With RPBE//r2SCAN+rVV10, we obtain for the removal of one surface atom as H2O(g) on α-cristobalite SiO2(101) with 4.9 F per nm², after adsorbing 4.9 HF per nm² (1.63 nm² cell) (remark: not checked against measurements; a rebuilt layer, which a real surface needn't reach; an upper bound) a ΔE_rem (minimum over sites found, any ligands supplied by the surface) of -0.18 eV. With r2SCAN ΔSCF, we obtain for an In atom (with a share of the trapped electrons; neighbours O at 2.08, 2.20 and 2.32 Å; nearest metal In at 3.14 Å; 1.65 Å from the defect) at an O vacancy (charge 0; the missing O was bonded to 2 In and 1 Ga; nearest metals In at 1.7 Å, In at 1.8 Å, Ga at 2.4 Å, In at 3.0 Å and Ga at 3.4 Å) in amorphous phase of In-Ga-Zn-O with 3:2:1 cation stoichiometry (remark: not checked against measurements; a learned potential made the glass) a ΔBE(In 3d) relative to the In mean in the defect-free film of -0.63 eV. Calculations on the reaction MoOCl4 → MoOCl3* + Cl* at a full inhibitor layer of butylphosphonic acid (bound by BuPO3H2 → PC4H10O3* + ½ H2; 5.4 per nm²), less one molecule per cell, on pristine W(110) (simulation cell cross-section 1.48 nm²) with optB88-vdW//r2SCAN+rVV10 (remark: not checked against measurements; a product has no bond to the surface, and might desorb; the inhibitors move aside, over an unknown barrier; the reference layer relaxed to a lower form) yield a reaction energy to the adsorbed products, relative to the separated reactants of -2.61 eV. Calculations on a single Li adatom on free-standing pristine monolayer h-BN under 4% biaxial tensile strain with RPBE on r2SCAN+rVV10 geometries (remark: not checked against measurements) yield a permeation barrier across the sheet, referenced to the landing site of 5.34 eV. Calculations on a free pair of neutral boron atoms (lowest unrestricted SCF solution located) with scalar-relativistic LDA (remark: unlike r2SCAN's) yield a difference between the numbers of majority- and minority-spin electrons at 1 Å of 2. With binary-encounter-Bethe (BEB) theory on Hartree-Fock orbitals with an ωB97M-V threshold, we obtain for gaseous Me2C=CH2 (name: isobutene) a peak total electron-impact ionisation cross-section of 10.2 Å². With r2SCAN+rVV10//rev-vdW-DF2, we obtain for *SiHBr₃ → *SiBr₃ + *H on t-WSi₂(112) (tetragonal phase, Si-terminated) (remark: the same calculation in rev-vdW-DF2 missed its lab check) a reaction barrier measured from the adsorbed reactant of 0.44 eV and an energy of the activated complex relative to the reactant in the gas phase of -0.08 eV. With LAK, we obtain for Nb₂CP MAX phase (r2SCAN-relaxed structure) a ρ₀λ product along a (constant mean free path approximation) of 13.0 ×10⁻¹⁶ Ω m², a c-axis ρ₀λ figure of merit in the constant-mean-free-path approximation of 11.4 ×10⁻¹⁶ Ω m² and a ρλ product (constant mean free path, from the direction-averaged conductivity) of 12.4 ×10⁻¹⁶ Ω m². With ωB97M-V//r2SCAN+rVV10, we obtain for the reaction O-H* + Hf(NMe2)4 → O-Hf(NMe2)3* + HNMe2 (Hf(NMe2)4 = tetrakis(dimethylamido)hafnium) at a full inhibitor layer of ethanol (bound by EtOH + OH* → C2H5O* + H2O; 5.4 per nm²), less one molecule per cell, on amorphous Al₂O₃ surface with an OH density of 7.2 nm⁻² (simulation cell cross-section 1.11 nm²) (remark: not checked against measurements; from a constrained structure, not a true saddle; one patch of a glass that a learned potential made; the slab has a lower form) a saddle-point energy relative to the isolated reactants of 0.47 eV and an activation energy from the adsorbed state of 1.47 eV. With ωB97M-V/SMD//B3LYP-D4 with 12 explicit outer waters plus a DLPNO-CCSD(T) correction found without them, we obtain for the reaction [Hf(OH)₆]²⁻ + Cl⁻ + H⁺ ⇌ [HfCl(OH)₅]²⁻ + H₂O in aqueous solution (remark: not checked against measurements, and ωB97M-V/SMD's mean absolute error on binding constants is 1.8 log units; a structure keeps a stray imaginary mode) a log_10 K (25 °C) of 6.7. Calculations on the gas-phase ligand exchange Ni(acac)2 + BH3 → NiH(acac) + BH2OC(CH3)(CHC(CH3)(O)) (acac: acetylacetonate) with r2SCAN-D4//ωB97X-D3(BJ) (remark: not checked against measurements; a ground state's spin is unsure) yield a relative enthalpy of the triplet transition state for step 2 of 2 at 298 K (separated reactants = 0) of 22.9 kJ/mol. Calculations on an In atom (with a share of the trapped electrons; neighbours O at 2.20, 2.21, 2.33, 2.37 and 2.39 Å; nearest metal In at 3.18 Å; 2.86 Å from the defect) at interstitial H (charge -1; as a hydroxyl; nearest metals Zn at 2.5 Å, In at 2.7 Å, In at 2.7 Å, In at 2.9 Å and Ga at 3.1 Å) in amorphous phase of In-Ga-Zn-O with 4:2:3 cation stoichiometry with r²SCAN (remark: not checked against measurements; a learned potential made the glass; it may ionize in a larger cell; metals trap two of the electrons, and in HSE06 such forms are almost never as stable as charge +1; without the cell's charged background, about 0.2 eV higher per unit of positive charge; with the core hole its sign may differ) yield an In 1s binding energy shift without final-state effects, relative to the In average in the defect-free film of 0.51 eV and an initial-state contribution to the In 1s binding energy shift, referenced to the same atom with no defect present of 0.39 eV.